DFT results

Within GGA-PBE, Ca₂Ni₂Ge [#43] is found to have a lattice constant a of 9.383 Å, a b-axis length of 14.99 Å and a c of 5.516 Å. Within GGA-PBE, Y₃Ti₂AlO₉ [#164] (at the lattice parameters of La₃Ti₂AlO₉) is found to have a calculated band gap of 0.00 eV. Mn₃NiN (manganese nickel nitride) [#221] (uniaxial strain ∥ [001]: +0.75%) was studied in GGA-PBEsol, where its spin polarization around the Fermi energy equals 2.94 %, its largest single-site spin moment (m_max) equals 1.917 Bohr magnetons, its E(ε) − E(0) equals 0.254 meV per atom and its uniaxial tensile stress (negative in compression) equals 1.638 GPa. Within LDA (VWN), NaCl-type tin antimonide ((001)-plane biaxial strain: +2.4%, cell clamped out of plane) is found to have a N(E) within ~0.2 eV of EF of 0.496 states/eV per atom and a mean Fermi speed of 12.76 10⁵ m/s. A 2D sheet of TiS₂ (titanium disulfide) was studied in r²SCAN, where its E_vac − E_VBM equals 6.07 eV. Within HSE, ScInGa₂O₆ [#164] (-1% isotropic strain within the (101̄0) plane) is found to have a calculated band gap of 3.87 eV. K₂PbSnBr₆ [#123] was studied in HSE06@PBE, where its calculated band gap equals 1.62 eV. Within LDA (VWN), hexagonal Ni₂In [#194] is found to have a N(E) within ~0.2 eV of EF of 0.686 states/eV per atom.